Calculated properties

r²SCAN predicts that CN2Nb5Ta in No. 8 has a mean distance from Ta to its 3 nearest neighbours of 2.159 Å and a mean distance from Nb to its 3 nearest neighbours of 2.173 Å.
PBEsol gives C6Nb2TaW5 in No. 6 a mean distance from Ta to its 3 nearest neighbours of 2.169 Å and a mean distance from W to its 3 nearest neighbours of 2.137 Å.